Relaxed structures from a DFT study of Ti on In's site next to a vacancy of In in In2O3 (Ia-3)

They can include metastable forms and reference structures, such as a clean host or a free molecule. Learned potentials proposed many of the starting structures, and made any amorphous part.

A periodic cell (In62O96Ti, charge -2), relaxed in HSE06:
159
Lattice="0 -10.157 -10.157 0 -10.157 10.157 -10.157 0 10.157" pbc="T T T"
In -2.17 -10.124 -7.658
In -0.022 -7.613 -7.27
O -0.944 -11.565 -6.343
O -1.42 -8.808 -5.95
In -2.521 -12.331 -5.085
In 0 -10.147 -5.061
O -1.419 -13.892 -4.1
O -3.705 -8.808 -4.089
O -4.101 -11.58 -3.731
O -0.965 -6.481 -3.722
O -1.34 -11.125 -3.609
In 0 -12.695 -2.883
In -2.177 -15.244 -2.527
In -2.891 -10.155 -2.534
In -2.189 -5.056 -2.542
In -5.091 -12.665 -2.188
In -0.002 -7.609 -2.194
O -6.404 -10.978 -1.524
O -3.733 -14.25 -1.429
O -1.349 -9.177 -1.414
O -0.954 -13.796 -1.334
O -4.105 -8.722 -1.337
O -0.956 -3.624 -1.349
O -1.411 -16.523 -0.961
O -3.665 -11.492 -0.967
O -1.426 -6.417 -0.98
In -5.082 -15.218 -0.001
In -2.537 -13.045 -0.008
In -7.681 -12.299 0.042
In -0.001 -10.155 -0.002
In -5.081 -10.133 -0.002
In -2.536 -7.954 0.005
In -5.075 -5.078 -0.001
In -0.009 -5.078 -0.003
In -2.541 -2.862 0.019
O -3.677 -16.579 0.947
O -1.425 -11.501 0.964
O -6.502 -8.808 0.991
O -3.662 -6.432 0.971
O -1.606 -1.472 1.176
O -4.095 -13.817 1.345
O -5.984 -11.563 1.304
O -0.971 -8.741 1.345
O -4.135 -3.682 1.35
O -1.338 -14.268 1.424
O -3.728 -9.177 1.427
O -6.411 -6.051 1.416
O -1.347 -4.186 1.407
O -1.172 -18.703 1.488
O -8.7 -11.303 1.589
In -0.001 -12.705 2.185
In -5.08 -7.617 2.204
In -0.037 -2.487 2.174
In -2.885 -15.263 2.522
In -2.191 -10.159 2.541
In -2.882 -5.081 2.538
In -7.296 -10.171 2.55
In -5.076 -12.693 2.871
In 0.001 -7.622 2.888
In -5.051 -2.522 2.878
O -6.429 -14.273 3.649
O -4.116 -16.668 3.73
O -1.354 -16.172 3.688
O -9.207 -13.833 3.728
O -0.966 -11.587 3.726
O -3.725 -11.13 3.653
O -8.811 -9.158 3.684
O -6.051 -8.742 3.735
O -4.109 -6.495 3.74
O -1.351 -6.067 3.665
O -6.417 -4.102 3.663
O -3.732 -0.948 3.676
O -3.664 -13.897 4.102
O -6.474 -11.515 4.118
O -1.418 -8.823 4.112
O -8.741 -6.404 4.107
O -3.647 -3.729 4.112
In -2.545 -17.426 5.093
In -5.084 -15.251 5.069
In 0 -15.217 5.079
In -7.631 -13.048 5.056
In -2.538 -12.358 5.077
In -5.077 -10.157 5.077
In -7.622 -7.952 5.077
In -2.53 -7.277 5.094
In -5.072 -5.066 5.082
In -0.002 -5.082 5.075
In -7.614 -2.854 5.081
In -5.093 -0.013 5.082
O -3.679 -8.806 6.027
O -6.502 -6.409 6.05
O -6.503 -16.626 6.052
O -1.412 -13.883 6.051
O -8.724 -11.506 6.058
O -6.051 -13.838 6.416
O -4.104 -11.577 6.411
O -9.179 -8.73 6.441
O -0.947 -6.503 6.415
O -6.045 -3.644 6.426
O -6.496 -19.455 6.529
O -3.739 -16.206 6.502
O -8.808 -14.272 6.507
O -1.335 -11.148 6.484
O -6.431 -9.18 6.494
O -3.729 -6.043 6.503
O -8.808 -4.081 6.485
In -5.114 -17.807 7.276
In -5.085 -7.609 7.275
In -7.278 -15.257 7.615
In -7.962 -10.153 7.618
In -2.868 -10.136 7.619
In -7.276 -5.037 7.628
In -5.074 -12.698 7.95
In -10.148 -17.849 7.95
O -1.441 -9.013 8.581
O -8.875 -1.444 8.589
O -8.814 -16.27 8.731
O -3.728 -14.26 8.741
O -6.435 -11.141 8.724
O -8.815 -6.042 8.723
O -8.334 -19.015 8.847
O -6.031 -16.645 8.809
O -9.187 -11.571 8.816
O -4.177 -8.736 8.809
O -6.065 -6.456 8.805
O -6.507 -13.9 9.173
O -3.675 -11.502 9.155
O -8.743 -8.808 9.188
O -6.492 -3.658 9.199
In -7.599 -17.465 10.137
In -7.619 -12.359 10.149
In -5.086 -10.159 10.144
In -2.494 -7.992 10.138
In -10.152 -15.262 10.159
In -7.623 -7.261 10.156
O -8.734 -13.904 11.119
O -6.54 -8.815 11.125
O -8.748 -3.786 11.092
O -9.145 -16.676 11.486
O -6.06 -11.589 11.487
O -9.192 -6.528 11.497
O -8.819 -11.138 11.571
O -3.811 -9.209 11.568
O -6.429 -6.044 11.574
In -5.077 -7.633 12.332
In -7.949 -15.24 12.693
In -7.274 -10.157 12.684
In -7.987 -5.072 12.68
O -8.822 -9.198 13.79
O -9.174 -13.8 13.885
O -6.062 -8.736 13.904
O -6.492 -11.505 14.236
O -8.734 -6.439 14.272
In -10.143 -10.173 15.237
In -7.642 -8.01 15.25
O -8.661 -11.416 16.204
O -9.161 -8.819 16.584
In -10.127 -12.654 17.445
Ti -7.93 -10.18 17.866

A periodic cell (In62O96Ti, charge -1, net moment 1 μB), relaxed in HSE06:
159
Lattice="0 -10.157 -10.157 0 -10.157 10.157 -10.157 0 10.157" pbc="T T T"
In -2.158 -10.169 -7.65
In -0.003 -7.637 -7.286
O -0.951 -11.577 -6.445
O -1.422 -8.82 -6.045
In -2.52 -12.362 -5.095
In 0.001 -5.074 -5.072
O -1.414 -13.885 -4.111
O -3.67 -8.805 -4.113
O -4.084 -11.582 -3.755
O -1.335 -11.127 -3.669
O -0.974 -6.506 -3.734
In -0.002 -12.706 -2.882
In -2.2 -15.256 -2.534
In -2.872 -10.162 -2.542
In -2.176 -5.056 -2.548
In -5.108 -12.669 -2.195
O -3.738 -14.265 -1.423
O -0.963 -13.852 -1.352
O -6.356 -11.16 -1.389
O -1.329 -9.183 -1.427
O -0.961 -3.655 -1.377
O -4.079 -8.725 -1.345
O -1.404 -16.649 -0.975
O -3.599 -11.493 -0.986
O -1.417 -6.412 -0.968
In -7.636 -12.246 -0.108
In -0.003 -15.264 -0.003
In -2.536 -13.044 -0.01
In -5.091 -10.172 -0.026
In 0 -10.16 0.006
In -2.527 -7.961 0.004
In -5.075 -5.072 0.012
In -2.509 -2.858 -0.017
O -1.374 -1.282 0.898
O -3.659 -16.585 0.974
O -1.413 -11.506 0.963
O -6.478 -8.796 0.968
O -3.65 -6.421 0.975
O -0.937 -18.957 1.338
O -4.119 -13.804 1.34
O -8.886 -10.971 1.342
O -0.963 -8.73 1.339
O -4.094 -3.651 1.338
O -1.355 -14.275 1.405
O -6.1 -11.565 1.374
O -3.731 -9.198 1.408
O -6.424 -6.045 1.43
O -1.334 -4.075 1.407
In -0.012 -12.7 2.204
In -5.067 -7.623 2.196
In -2.891 -15.23 2.536
In -2.193 -10.157 2.546
In -7.288 -10.14 2.523
In -2.871 -5.071 2.532
In -5.097 -12.685 2.881
In -0.001 -7.608 2.883
In -5.082 -2.556 2.877
O -3.703 -0.993 3.623
O -4.114 -16.655 3.74
O -1.352 -16.213 3.652
O -6.428 -14.264 3.663
O -9.193 -13.787 3.716
O -0.999 -11.568 3.717
O -3.756 -11.121 3.659
O -8.809 -9.194 3.674
O -6.052 -8.734 3.736
O -4.101 -6.499 3.735
O -1.342 -6.039 3.651
O -6.43 -4.106 3.661
O -3.671 -13.888 4.102
O -6.523 -11.495 4.119
O -1.427 -8.805 4.096
O -8.746 -6.442 4.116
O -3.653 -3.741 4.102
In -5.026 -0.043 5.035
In -2.531 -17.427 5.072
In -5.085 -15.238 5.074
In -7.626 -13.045 5.078
In -2.54 -12.343 5.072
In -10.152 -10.159 5.08
In -5.089 -10.16 5.084
In -7.618 -7.962 5.086
In -2.533 -7.278 5.086
In -5.082 -5.078 5.08
In -0.004 -5.082 5.077
In -7.639 -2.878 5.092
O -1.425 -13.885 6.038
O -6.483 -16.624 6.066
O -8.739 -11.51 6.061
O -3.662 -8.817 6.064
O -6.494 -6.431 6.054
O -6.061 -13.844 6.43
O -4.14 -11.59 6.428
O -9.186 -8.741 6.436
O -1.001 -6.477 6.44
O -6.042 -3.658 6.414
O -6.336 -19.318 6.47
O -3.723 -16.188 6.496
O -8.812 -14.28 6.502
O -1.404 -11.104 6.491
O -6.425 -9.189 6.51
O -3.748 -6.052 6.502
O -8.815 -4.148 6.519
In -5.02 -17.723 7.321
In -5.073 -7.623 7.282
In -7.28 -15.259 7.627
In -7.967 -10.158 7.626
In -2.897 -10.177 7.64
In -7.269 -5.082 7.618
In -10.138 -17.855 7.968
In -5.09 -12.708 7.968
In -10.154 -7.612 7.971
O -8.797 -16.267 8.74
O -3.73 -14.265 8.74
O -6.432 -11.125 8.749
O -8.809 -6.06 8.747
O -6.047 -16.656 8.837
O -9.196 -11.583 8.814
O -1.312 -9.335 8.835
O -4.082 -8.743 8.829
O -6.046 -6.52 8.824
O -9.475 -1.384 9.008
O -6.506 -13.896 9.188
O -3.687 -11.512 9.201
O -8.727 -8.817 9.203
O -6.532 -3.758 9.183
O -9.004 -18.95 9.562
In -10.142 -5.042 10.137
In -7.636 -17.448 10.192
In -7.627 -12.354 10.163
In -5.084 -10.156 10.173
In -2.512 -7.997 10.195
In -7.621 -7.268 10.171
In -5.089 -5.07 10.153
O -8.749 -13.894 11.11
O -8.722 -3.648 11.098
O -6.5 -8.809 11.163
O -9.197 -16.63 11.528
O -6.054 -11.579 11.505
O -9.195 -6.458 11.497
O -8.811 -11.133 11.583
O -3.742 -9.187 11.6
O -6.428 -6.042 11.586
In -10.134 -2.486 12.298
In -5.087 -7.613 12.371
In -7.972 -15.236 12.704
In -7.282 -10.163 12.72
In -7.973 -5.038 12.677
O -8.816 -9.167 13.789
O -9.2 -13.853 13.865
O -6.055 -8.731 13.955
O -8.733 -6.386 14.245
O -6.475 -11.506 14.258
In -10.133 -10.137 15.291
In -7.699 -7.954 15.268
O -8.899 -11.63 16.053
O -9.279 -8.591 16.489
In -10.139 -12.62 17.418
Ti -10.083 -10.164 20.212

A periodic cell (In62O96Ti), relaxed in HSE06:
159
Lattice="0 -10.157 -10.157 0 -10.157 10.157 -10.157 0 10.157" pbc="T T T"
In -2.19 -10.165 -7.612
In -0.011 -7.611 -7.275
O -1.012 -11.578 -6.445
O -1.426 -8.813 -6.054
In -2.552 -12.358 -5.092
In -0.005 -5.084 -5.074
O -1.432 -13.891 -4.119
O -3.667 -8.821 -4.097
O -4.164 -11.598 -3.751
O -1.418 -11.109 -3.664
O -0.987 -6.499 -3.716
In -2.182 -15.219 -2.553
In -2.916 -10.178 -2.528
In -2.187 -5.107 -2.535
In -5.092 -12.715 -2.195
O -3.726 -14.261 -1.421
O -0.957 -13.804 -1.374
O -6.42 -11.124 -1.4
O -0.963 -3.696 -1.353
O -1.303 -9.352 -1.328
O -4.092 -8.725 -1.325
O -1.394 -16.565 -0.973
O -3.689 -11.503 -0.966
O -1.401 -6.503 -0.976
In -5.067 -15.227 0.012
In -2.514 -13.009 -0.02
In -7.618 -12.36 0.011
In -10.129 -10.161 0.004
In -5.085 -10.155 0.026
In -2.525 -7.985 0.044
In -0.006 -5.107 0
In -2.533 -2.881 -0.013
O -1.378 -11.438 0.902
O -1.414 -1.345 0.945
O -3.636 -16.565 0.982
O -3.665 -6.416 0.985
O -6.495 -8.791 1.054
O -0.948 -18.898 1.343
O -4.096 -13.796 1.336
O -0.939 -8.815 1.331
O -4.132 -3.63 1.33
O -1.339 -14.232 1.409
O -6.055 -11.569 1.363
O -8.806 -11.139 1.433
O -3.746 -9.176 1.449
O -6.422 -6.018 1.416
O -1.368 -4.117 1.402
In -0.008 -12.659 2.166
In -5.095 -7.621 2.243
In -0.015 -2.545 2.198
In -2.872 -15.222 2.536
In -2.175 -10.168 2.523
In -2.89 -5.079 2.544
In -7.28 -10.176 2.592
In -5.107 -2.529 2.84
In -5.07 -12.701 2.889
In -0.006 -7.638 2.873
O -3.716 -11.137 3.649
O -8.831 -9.173 3.628
O -3.773 -0.98 3.629
O -4.099 -16.659 3.742
O -1.341 -16.2 3.653
O -6.428 -14.257 3.659
O -9.208 -13.856 3.704
O -0.95 -11.573 3.718
O -4.123 -6.519 3.748
O -1.36 -6.067 3.657
O -6.422 -4.126 3.663
O -6.079 -8.757 3.915
O -3.643 -13.902 4.099
O -6.475 -11.51 4.133
O -1.414 -8.824 4.112
O -8.737 -6.384 4.09
O -3.681 -3.745 4.089
In -2.484 -12.373 5.046
In -2.532 -17.44 5.087
In -5.078 -15.238 5.069
In -7.655 -13.04 5.08
In -5.053 -10.235 5.142
In -10.142 -10.148 5.134
In -7.731 -7.948 5.086
In -2.531 -7.289 5.087
In -5.075 -5.112 5.086
In -0.007 -5.079 5.083
In -7.613 -2.901 5.063
O -8.914 -11.638 5.893
O -6.49 -16.586 6.055
O -1.397 -13.895 6.051
O -3.663 -8.826 6.058
O -6.476 -6.595 6.109
O -6.034 -13.816 6.401
O -3.98 -11.629 6.395
O -9.228 -8.622 6.35
O -0.968 -6.511 6.427
O -6.056 -3.73 6.422
O -6.412 -19.348 6.494
O -3.738 -16.206 6.502
O -8.816 -14.301 6.513
O -1.287 -11.13 6.497
O -3.732 -6.061 6.508
O -8.795 -4.14 6.501
O -6.108 -9.674 7.091
In -5.072 -17.765 7.278
In -10.145 -12.621 7.265
In -5.025 -7.649 7.353
In -7.267 -15.208 7.603
In -2.824 -10.157 7.617
In -7.268 -5.129 7.631
In -5.036 -12.666 7.886
In -10.127 -17.765 7.965
In -10.124 -7.7 7.963
O -6.124 -10.647 8.187
O -3.735 -14.263 8.732
O -1.283 -9.188 8.733
O -8.797 -6.12 8.74
O -6.04 -16.588 8.818
O -8.786 -16.192 8.754
O -3.971 -8.685 8.845
O -6.036 -6.512 8.849
O -9.175 -1.427 8.81
O -9.409 -11.536 9.013
O -6.516 -13.683 9.125
O -8.69 -18.964 9.201
O -3.662 -11.496 9.175
O -6.503 -3.744 9.182
O -9.011 -8.797 9.598
In -10.155 -15.212 10.141
In -7.753 -12.292 10.121
Ti -10.118 -10.134 10.059
In -5.039 -10.081 10.099
In -7.611 -17.411 10.178
In -5.078 -15.199 10.157
In -2.476 -7.937 10.187
In -7.633 -7.274 10.196
O -8.741 -13.854 11.126
O -6.465 -8.79 11.096
O -8.751 -3.74 11.107
O -6.12 -11.536 11.32
O -9.195 -16.629 11.501
O -8.901 -10.999 11.528
O -9.2 -6.474 11.528
O -3.718 -9.178 11.585
O -6.419 -6.045 11.593
In -5.056 -7.608 12.355
In -7.294 -10.12 12.637
In -7.978 -15.213 12.69
In -7.972 -5.078 12.705
O -8.803 -9.189 13.819
O -9.195 -13.793 13.879
O -6.055 -8.74 13.87
O -6.525 -11.512 14.167
O -8.746 -6.439 14.273
In -10.13 -10.159 15.237
In -5.091 -10.161 15.213
In -7.613 -7.958 15.234
O -8.696 -11.516 16.204
O -9.166 -8.743 16.589
In -10.131 -12.714 17.432
In -7.948 -10.16 17.779

A periodic cell (In62O96Ti, charge +1, net moment 1 μB), relaxed in HSE06:
159
Lattice="0 -10.157 -10.157 0 -10.157 10.157 -10.157 0 10.157" pbc="T T T"
In -2.182 -10.159 -7.599
In -0.019 -7.615 -7.283
O -0.998 -11.572 -6.438
O -1.418 -8.817 -6.049
In -2.522 -12.357 -5.077
In -0.01 -5.089 -5.07
O -1.404 -13.894 -4.115
O -3.667 -8.82 -4.106
O -4.133 -11.592 -3.757
O -0.972 -6.502 -3.719
O -1.359 -11.136 -3.626
In -2.16 -15.194 -2.557
In -2.892 -10.16 -2.537
In -2.175 -5.116 -2.527
In -5.078 -12.699 -2.199
O -3.711 -14.259 -1.423
O -0.929 -13.771 -1.36
O -6.424 -11.121 -1.412
O -1.356 -9.231 -1.404
O -0.997 -3.649 -1.353
O -4.136 -8.715 -1.328
O -1.415 -16.563 -0.984
O -3.674 -11.494 -0.969
O -1.411 -6.438 -0.968
In -5.069 -15.216 0.018
In -0.01 -15.233 -0.028
In -2.519 -13.017 -0.026
In -7.625 -12.354 -0.003
In -5.088 -10.152 0.012
In -2.523 -7.966 0.001
In -5.075 -5.061 0.019
In -0.01 -5.083 -0.007
In -2.55 -2.871 -0.008
O -1.379 -11.489 0.944
O -1.451 -1.328 0.933
O -3.643 -16.569 0.983
O -6.506 -8.792 1.038
O -3.665 -6.413 0.986
O -0.963 -18.888 1.332
O -4.071 -13.806 1.339
O -4.141 -3.624 1.33
O -1.298 -14.251 1.406
O -6.06 -11.575 1.353
O -8.827 -11.136 1.413
O -3.755 -9.18 1.438
O -0.989 -8.745 1.377
O -6.421 -6.033 1.419
O -1.375 -4.095 1.408
In -0.034 -12.681 2.22
In -5.083 -7.627 2.225
In -0.019 -2.541 2.193
In -2.865 -15.235 2.538
In -2.184 -10.144 2.526
In -2.883 -5.078 2.543
In -7.296 -10.178 2.559
In -5.08 -12.72 2.868
In -0.015 -7.61 2.886
In -5.092 -2.544 2.854
O -3.708 -11.156 3.62
O -8.827 -9.167 3.595
O -3.769 -0.985 3.621
O -4.095 -16.666 3.744
O -1.34 -16.202 3.654
O -6.427 -14.267 3.663
O -9.207 -13.854 3.699
O -0.973 -11.565 3.741
O -4.127 -6.517 3.748
O -1.366 -6.06 3.664
O -6.419 -4.124 3.663
O -6.076 -8.753 3.887
O -3.653 -13.904 4.1
O -6.472 -11.509 4.112
O -1.45 -8.824 4.147
O -8.743 -6.379 4.082
O -3.666 -3.742 4.095
In -5.017 -10.228 5.024
In -7.719 -7.923 5.045
In -2.522 -17.444 5.098
In -5.076 -15.257 5.067
In -7.649 -13.047 5.06
In -2.505 -12.379 5.058
In -10.116 -10.148 5.142
In -2.547 -7.279 5.086
In -5.075 -5.095 5.079
In -0.006 -5.085 5.072
In -7.62 -2.89 5.055
O -8.863 -11.628 5.908
O -1.407 -13.896 6.048
O -6.491 -16.601 6.051
O -3.765 -8.813 6.078
O -6.465 -6.58 6.103
O -9.188 -8.613 6.303
O -6.047 -13.847 6.43
O -4.053 -11.608 6.39
O -0.978 -6.515 6.424
O -6.055 -3.71 6.417
O -6.42 -19.357 6.485
O -3.736 -16.204 6.508
O -8.804 -14.322 6.489
O -1.337 -11.126 6.506
O -3.712 -6.028 6.499
O -8.8 -4.114 6.47
O -6.184 -9.696 7.113
In -5.078 -17.77 7.274
In -10.06 -12.657 7.272
In -4.987 -7.527 7.373
In -7.287 -15.239 7.592
In -2.872 -10.155 7.617
In -7.278 -5.087 7.631
In -5.021 -12.757 7.883
In -10.149 -17.774 7.956
In -10.083 -7.693 7.957
O -6.189 -10.568 8.073
O -8.804 -16.195 8.749
O -3.75 -14.272 8.743
O -1.335 -9.185 8.729
O -8.802 -6.015 8.734
O -6.058 -16.561 8.816
O -4.05 -8.709 8.85
O -9.184 -1.415 8.795
O -6.034 -6.476 8.85
O -8.919 -11.869 9.045
O -8.72 -18.958 9.191
O -6.556 -13.615 9.211
O -3.783 -11.495 9.163
O -6.481 -3.723 9.184
O -8.862 -8.713 9.37
In -10.089 -10.154 10.147
In -10.15 -0.002 10.149
In -7.622 -17.419 10.172
Ti -7.749 -12.49 10.236
In -5.053 -10.092 10.193
In -2.502 -7.939 10.182
In -7.647 -7.265 10.177
O -8.618 -13.878 11.066
O -6.479 -8.82 11.137
O -8.752 -3.725 11.108
O -6.216 -11.628 11.211
O -9.196 -16.612 11.498
O -9.208 -6.46 11.53
O -8.784 -11.234 11.593
O -3.726 -9.179 11.602
O -6.423 -6.051 11.587
In -5.076 -7.602 12.371
In -7.955 -15.248 12.71
In -7.309 -10.146 12.661
In -7.979 -5.078 12.693
O -9.186 -13.817 13.845
O -8.836 -9.198 13.796
O -6.066 -8.751 13.88
O -6.508 -11.521 14.15
O -8.745 -6.443 14.275
In -10.156 -10.151 15.245
In -5.078 -10.16 15.214
In -7.621 -7.971 15.228
O -8.718 -11.508 16.185
O -9.178 -8.744 16.583
In -10.147 -12.704 17.426
In -7.953 -10.16 17.771

A periodic cell (In62O96Ti, charge +2, net moment 2 μB), relaxed in HSE06:
159
Lattice="0 -10.157 -10.157 0 -10.157 10.157 -10.157 0 10.157" pbc="T T T"
In -2.19 -10.17 -7.621
In -0.025 -7.59 -7.306
O -0.977 -11.559 -6.419
O -1.458 -8.788 -6.081
In -0.01 -15.217 -5.069
In -2.55 -12.36 -5.092
In -0.074 -10.049 -5.058
O -1.409 -13.865 -4.094
O -3.651 -8.831 -4.091
O -4.128 -11.598 -3.748
O -1.353 -11.11 -3.66
O -0.951 -6.54 -3.724
In -0.037 -12.634 -2.806
In -2.181 -15.216 -2.538
In -2.905 -10.181 -2.52
In -2.154 -5.141 -2.528
In -5.091 -12.714 -2.197
O -3.733 -14.264 -1.422
O -6.422 -11.124 -1.403
O -0.975 -13.818 -1.336
O -1.276 -9.373 -1.335
O -4.079 -8.727 -1.321
O -0.966 -3.699 -1.341
O -1.404 -16.575 -0.976
O -3.686 -11.504 -0.965
O -1.384 -6.52 -0.976
In -5.075 -15.218 0.018
In -0.012 -15.233 0.001
In -2.529 -13.011 -0.004
In -7.625 -12.359 0.005
In -10.144 -10.157 -0.008
In -5.085 -10.157 0.023
In -2.517 -7.992 0.042
In -5.075 -5.063 0.014
In -0.005 -5.111 0.006
In -2.537 -2.892 -0.002
O -1.358 -11.448 0.889
O -1.443 -1.343 0.943
O -3.647 -16.569 0.979
O -6.497 -8.795 1.044
O -3.653 -6.42 0.988
O -0.959 -18.901 1.333
O -4.094 -13.804 1.333
O -0.916 -8.825 1.323
O -4.133 -3.633 1.329
O -1.343 -14.239 1.419
O -6.066 -11.569 1.37
O -8.825 -11.136 1.425
O -3.737 -9.181 1.45
O -6.423 -6.026 1.417
O -1.358 -4.109 1.418
In -0.015 -12.671 2.178
In -5.088 -7.621 2.226
In -0.011 -2.538 2.194
In -2.869 -15.231 2.534
In -2.156 -10.174 2.504
In -2.886 -5.081 2.544
In -7.303 -10.174 2.569
In -5.065 -12.717 2.863
In -0.012 -7.632 2.882
In -5.102 -2.534 2.852
O -6.401 -14.291 3.632
O -3.701 -11.163 3.611
O -8.852 -9.164 3.626
O -3.758 -0.984 3.63
O -4.09 -16.668 3.741
O -1.34 -16.197 3.659
O -9.181 -13.803 3.744
O -0.956 -11.572 3.721
O -1.356 -6.056 3.663
O -6.421 -4.119 3.66
O -4.13 -6.524 3.75
O -6.092 -8.771 3.89
O -3.647 -13.906 4.101
O -6.485 -11.52 4.142
O -1.444 -8.825 4.121
O -8.745 -6.38 4.08
O -3.668 -3.748 4.093
In -7.558 -13.117 5.039
In -2.485 -12.389 5.047
In -4.996 -10.23 5.015
In -7.73 -7.922 5.047
In -2.538 -17.431 5.094
In -5.056 -15.276 5.061
In -0.005 -15.234 5.08
In -2.539 -7.281 5.078
In -5.083 -5.1 5.072
In -7.619 -2.891 5.068
O -8.85 -11.568 5.875
O -6.5 -16.579 6.063
O -1.407 -13.911 6.064
O -3.763 -8.818 6.075
O -6.473 -6.605 6.112
O -6.016 -13.854 6.388
O -4.041 -11.609 6.382
O -9.148 -8.711 6.377
O -0.97 -6.493 6.425
O -6.058 -3.729 6.42
O -6.411 -19.344 6.497
O -3.725 -16.217 6.513
O -8.809 -14.169 6.518
O -1.328 -11.139 6.496
O -3.714 -6.038 6.493
O -8.802 -4.137 6.503
O -6.211 -9.737 7.151
In -5.072 -17.774 7.288
In -4.979 -7.536 7.374
In -7.28 -15.211 7.61
In -2.856 -10.162 7.613
In -7.282 -5.113 7.636
In -4.966 -12.789 7.865
In -10.139 -17.769 7.958
In -10.1 -7.72 7.964
O -6.21 -10.617 8.109
O -8.801 -16.177 8.732
O -3.708 -14.299 8.744
O -1.327 -9.19 8.726
O -8.794 -6.132 8.743
O -6.045 -16.588 8.82
O -4.04 -8.72 8.844
O -9.186 -1.423 8.811
O -6.04 -6.494 8.853
O -9.343 -11.544 8.981
O -6.501 -13.679 9.107
O -8.713 -18.957 9.194
O -3.756 -11.51 9.159
O -6.51 -3.74 9.184
O -8.987 -8.814 9.595
Ti -10.1 -10.135 10.07
In -7.614 -17.417 10.167
In -7.75 -12.339 10.163
In -5.009 -10.094 10.204
In -2.494 -7.937 10.18
In -7.632 -7.274 10.205
O -8.749 -13.878 11.136
O -6.467 -8.802 11.104
O -8.752 -3.742 11.125
O -6.122 -11.547 11.336
O -9.188 -16.636 11.489
O -8.898 -11.013 11.525
O -9.204 -6.479 11.535
O -3.712 -9.164 11.605
O -6.427 -6.05 11.591
In -5.071 -7.597 12.366
In -7.971 -15.214 12.692
In -7.31 -10.12 12.659
In -7.979 -5.084 12.698
O -8.82 -9.175 13.823
O -9.192 -13.793 13.883
O -6.063 -8.736 13.877
O -6.518 -11.507 14.178
O -8.749 -6.409 14.289
In -10.144 -10.158 15.243
In -5.085 -10.157 15.218
In -7.62 -7.955 15.242
O -8.716 -11.514 16.207
O -9.178 -8.743 16.587
In -10.139 -12.714 17.438
In -7.951 -10.159 17.777
